DFT results

Task: estimate the DFT-PBEsol result for substitutional Ir on the Fe site (Ir(Fe)) in marcasite-type FeSe2 (Pnnm) (1 in 8).
Answer: substitutional energy 0.59 eV

Q: What does AM05 give for substitutional Zn on the Ni site (Zn(Ni)) (4-fold site) in LaNi2As2 (Cmme) (1 in 12) (remark: doubtful: it includes the strain energy of another functional's geometry)?
A: The substitutional energy is 0.48 eV.